DFT results

orthorhombic intermetallic TaRuRhPd (space group Pmmm, no. 47) by r2SCAN → shortest Rh–Pd distance 2.71 angstrom, shortest Ta–Ru distance 2.71 angstrom
monoclinic potassium indium gallium bromide (K2InGaBr4) (space group P2/m, no. 10) by r2SCAN+rVV10 → shortest Ga–Br distance 3.19 angstrom, shortest K–Br distance 3.21 angstrom, shortest In–Br distance 3.27 angstrom
Cs2CuF8 (space group C2/m) by r2SCAN → minimum F–F interatomic distance 1.40 angstrom, shortest Cu–F distance 1.78 angstrom, shortest Cs–F distance 3.06 angstrom
orthorhombic intermetallic TiNbNi (space group Fmmm, no. 69) by r2SCAN → minimum Ni–Ni interatomic distance 2.45 angstrom, shortest Ti–Ni distance 2.53 angstrom, minimum Nb–Nb interatomic distance 2.59 angstrom
monoclinic thallium terbium bismuth sulfide (Tl3TbBi2S6) (space group C2/m, no. 12) by r2SCAN+rVV10 → shortest Tb–S distance 2.77 angstrom, shortest Bi–S distance 2.83 angstrom, shortest Tl–S distance 3.17 angstrom
C9H10NO9Tb (space group P-1) by r2SCAN+rVV10 → shortest H–O distance 0.97 angstrom, shortest N–H distance 1.03 angstrom, shortest H–C distance 1.08 angstrom, shortest C–O distance 1.24 angstrom, shortest N–C distance 1.36 angstrom, minimum C–C interatomic distance 1.37 angstrom
tetragonal rhodium titanium antimonide (Rh2TiSb) (space group I4/mmm, no. 139) by r2SCAN → shortest Rh–Sb distance 2.78 angstrom, shortest Rh–Ti distance 2.78 angstrom
tetragonal niobium gallium arsenide (Nb5GaAs2) (space group I4/mcm, no. 140) by r2SCAN → minimum Ga–Ga interatomic distance 2.57 angstrom, minimum Nb–Nb interatomic distance 2.57 angstrom, shortest Nb–As distance 2.68 angstrom
trigonal sodium zirconium telluride (NaZr3Te6) (space group P-3m1, no. 164) by r2SCAN+rVV10 → shortest Zr–Te distance 2.89 angstrom, shortest Na–Te distance 3.15 angstrom
tetragonal intermetallic CaZn2Sn2 (space group P4/nmm, no. 129) by r2SCAN → shortest Zn–Sn distance 2.56 angstrom, shortest Ca–Sn distance 3.43 angstrom
tetragonal intermetallic Hf2ZrAu4Sn4 (space group I-42m, no. 121) by r2SCAN → shortest Au–Sn distance 2.73 angstrom, shortest Zr–Au distance 2.73 angstrom, shortest Hf–Au distance 2.75 angstrom
orthorhombic Ag4S4Sb (space group Cmcm, no. 63) by r2SCAN → shortest Sb–S distance 2.46 angstrom, shortest Ag–S distance 2.54 angstrom
monoclinic gadolinium iridium chloride (GdIrCl6) (space group C2, no. 5) by r2SCAN+rVV10 → shortest Ir–Cl distance 2.36 angstrom, shortest Gd–Cl distance 2.66 angstrom
PbPtCrO6 (space group P-31c) by r2SCAN → shortest Cr–O distance 1.90 angstrom, shortest Pt–O distance 1.99 angstrom, shortest Pb–O distance 2.23 angstrom
orthorhombic barium lutetium copper sulfide (BaLuCuS3) (space group Cmcm, no. 63) by r2SCAN → shortest Cu–S distance 2.32 angstrom, shortest Lu–S distance 2.66 angstrom, shortest Ba–S distance 3.13 angstrom
hexagonal intermetallic Ba2Mg6In3 (space group P-62m, no. 189) by r2SCAN → shortest Mg–In distance 2.90 angstrom, shortest Ba–In distance 3.71 angstrom
triclinic intermetallic CrPd6Pt2 (space group P-1, no. 2) by r2SCAN → minimum Pt–Pt interatomic distance 2.70 angstrom, shortest Cr–Pd distance 2.72 angstrom, minimum Pd–Pd interatomic distance 2.74 angstrom
tetragonal intermetallic Ti2Pt2Cu (space group P4/mbm, no. 127) by r2SCAN → shortest Ti–Pt distance 2.54 angstrom, shortest Pt–Cu distance 2.84 angstrom
Pb4Bi2Te7 (space group R-3m) by r2SCAN+rVV10 → shortest Bi–Te distance 3.08 angstrom, shortest Pb–Te distance 3.23 angstrom
β-Zn2V2O7 (space group C2/m) by r2SCAN → shortest V–O distance 1.69 angstrom, shortest Zn–O distance 1.99 angstrom
monoclinic titanium molybdenum carbide (Ti2MoC2) (space group C2/m, no. 12) by r2SCAN → shortest Mo–C distance 2.05 angstrom, shortest Ti–C distance 2.05 angstrom
K5CuTeS2 (space group P4/mmm) by r2SCAN+rVV10 → shortest Cu–S distance 2.10 angstrom, shortest K–S distance 2.98 angstrom, shortest K–Te distance 3.82 angstrom
tetragonal lanthanum zinc tin hydride (LaZnSnH) (space group P4/nmm, no. 129) by r2SCAN → shortest La–H distance 2.52 angstrom, shortest Zn–Sn distance 2.74 angstrom
monoclinic potassium copper cadmium fluoride (K3CuCd2F9) (space group C2/m, no. 12) by r2SCAN → shortest Cu–F distance 1.88 angstrom, shortest Cd–F distance 2.18 angstrom, shortest K–F distance 2.67 angstrom